DFT results

According to PBEsol at r2SCAN's lattice, the complex formed by silver on the zinc site and sulfur on the oxygen site in zincite (zinc oxide) (charge state 0, approximately C_3v symmetry) has an interatomic distance d_S–Zn from the defect S, averaged over 3 adjacent Zn atoms of 2.252 Å.